Simulation summary

With PBEsol, we obtain for a supported In_4 cluster on a single layer of MoS2 (most stable structure located, not reacted with the substrate) (remark: the same calculation in r2SCAN+rVV10 missed its lab check; a larger cell may hold a lower, longer shape) a binding energy per atom against isolated adatoms (positive if bound) of 0.54 eV, an energy to detach one atom as an isolated adatom of 1.21 eV, a binding energy per atom against free atoms (positive if bound) of 1.84 eV and an energy to split into adsorbed clusters of 2 and 2 atoms of 1.47 eV.
With r2SCAN with semicore states, we obtain for an O atom (bonded to 3 Ga at 1.86 to 1.92 Å) (the highest in coupling of 3 such) in amorphous Ga-Zn oxide (Ga:Zn = 5:1) (defect-free, quenched sample 2) (remark: such values missed their lab check; a learned potential made the glass) a quadrupole coupling C_Q of ¹⁷O of 6.18 MHz.
Calculations on the reaction Ru(tmm)(CO)3 → Ru(tmm)(CO)2* + CO (Ru(tmm)(CO)3 = tricarbonyl(trimethylenemethane)ruthenium) at a full inhibitor layer of HCOOH (bound by HCOOH + NH2* → CHO2* + NH3; 4.3 per nm²), less one molecule per cell, on a-Si3N4 with 4.3 NH2/nm² and 4.3 NH/nm² (in-plane cell area 1.16 nm²) with ωB97M-V//r2SCAN+rVV10 (remark: not checked against measurements; an unconfirmed saddle; its edge-sharing tetrahedra may be unusually reactive; one patch of a glass that a learned potential made; the slab has a lower form) yield a transition-state energy (relative to the separated reactants) of 0.88 eV, an activation barrier (from the adsorbed state) of 1.57 eV and a shift of the transition-state energy by the inhibitor (inhibited less uninhibited surface, each at its best site) of 0.03 eV.
Calculations on the reaction Ru(Me-amd)2(CO)2* → Ru(Me-amd)2(CO)* + CO* on Al-terminated RuAl(100) (Me-amd: N,N'-dimethylacetamidinate) with optB88-vdW//rev-vdW-DF2 (remark: this method puts whole depositions too far uphill) yield a reaction energy (each species adsorbed separately) of -2.14 eV.
With r2SCAN, we obtain for the substitutional W-S pair (both on Cu sites) in copper (#225) (108-atom host supercell) (remark: not checked against measurements; the interaction reaches far, so further shells and periodic images may matter; only an order of magnitude, with no vibrational entropy) a log10 of the equilibrium pairing constant (the pairs' concentration over the product of the lone atoms', all per host atom, in dilute solution at 100 °C) of 4.1 and a log10 of the equilibrium pairing constant (the pairs' concentration over the product of the lone atoms', all per host atom, in dilute solution at 400 °C) of 2.9.
With LDA, we obtain for a rutile cell of 8 TiO2 formula units with 2 Ti replaced with B and 1 O atom removed (lowest-energy configuration in the search, zero-stress geometry, symmetry P1, a ≤ b along the parent rutile axes) (remark: not checked against measurements; the rutile cell is probably only metastable) a lattice constant a of 4.533 Å, a lattice constant b of 4.606 Å, a lattice constant c of 2.905 Å, a volume per formula unit of 30.32 Å³ and a largest deviation of a cell angle from 90° of 0.8 degrees.
Calculations on a Ga atom (neighbours O at 1.87, 1.88 and 1.92 Å; H at 1.54 Å; nearest metal In at 2.93 Å; 1.54 Å from the defect) at an O vacancy holding two H (charge 0; as two H on metals; the missing O was bonded to 1 In and 2 Ga; nearest metals Ga at 1.9 Å, In at 2.4 Å, In at 3.1 Å, Ga at 3.3 Å and Ga at 3.4 Å) in amorphous indium-gallium oxide (1:2 In:Ga) with LAK on r2SCAN geometries (remark: such values missed their lab check; a learned potential made the glass; includes a lasting rearrangement of the glass) yield a quadrupole coupling C_Q of ⁷¹Ga of -33.3 MHz and a field-gradient asymmetry η of 0.47.
Calculations on nickel (#225) (fully relaxed (110)[1-10] shear deformation) with PBEsol (remark: this method missed its lab check) yield an ideal shear strength (first peak of the true stress) of 7.57 GPa and a ratio of the ideal strength to the shear modulus of 0.111.
With LAK + Boltzmann transport with a constant mean free path, we obtain for LaAuGe (#186) (r²SCAN geometry) (remark: not checked against measurements) a transverse orbital magnetoresistance Δρ/ρ (averaged over three axes, with field times mean free path at 100 T nm) of 1.4 %, a transverse orbital magnetoresistance Δρ/ρ (averaged over three axes, with field times mean free path at 1000 T nm) of 90 %, a longitudinal orbital magnetoresistance Δρ/ρ (averaged over three axes, with field times mean free path at 100 T nm) of 0.037 % and a longitudinal orbital magnetoresistance Δρ/ρ (averaged over three axes, with field times mean free path at 1000 T nm) of 0.79 %.
With CCSD(T)//PBE0-D3(BJ), we obtain for the gas-phase reaction TeH(CF3) → TeH + CF3 (remark: spin-orbit coupling is treated only roughly) a bond dissociation enthalpy at 298 K of 212.5 kJ/mol.
Calculations on InP (F-43m) with Si on 6.25% of the P sites (1.2×10²¹ cm⁻³) (periodic array of neutral dopants, at the undoped r2SCAN+rVV10 lattice, no spin-orbit coupling) with TASK on r2SCAN geometries (remark: the same calculation in HSE06 missed its lab check) yield a theoretical change in the band gap (undoped host with as many holes in jellium) of 0.029 eV, a rise of the absorption edge (undoped host with as many holes in jellium) of 0.529 eV, an optical effective mass (undoped host with as many holes in jellium) of 0.526 m_e and a unscreened plasma energy (undoped host with as many holes in jellium) of 1.79 eV.
With transition-state theory on ωB97M-V//r2SCAN+rVV10 with a CCSD(T) cluster correction, we obtain for the reaction O-Si(OEt)3* → O-Si(OH)(OEt)2* + CH2=CH2 (alkene elimination; following O-H* + Si(OEt)4 → O-Si(OEt)3* + EtOH; the grafted Si is bonded to one O of the surface) on α-cristobalite SiO2(101) with 4.9 Q3 silanols (single Si-OH) per nm² (in-plane supercell area 1.63 nm²) (remark: not checked against measurements) a log10 of the rate constant of crossing the barrier in s⁻¹ (100 °C) of -18.1, a log10 of the rate constant of crossing the barrier in s⁻¹ (200 °C) of -11.6, a log10 of the rate constant of crossing the barrier in s⁻¹ (300 °C) of -7.3 and a log10 of the rate constant of crossing the barrier in s⁻¹ (400 °C) of -4.3.